DFT results

HfVZrCrN4 in Pmm2; HISS (remark: doubtful: the cell and its end members may not have kept one structure); ΔE_mix vs. Pmmm Hf2ZrCrN4 and Pmmm V2ZrCrN4: -49.14 meV/atom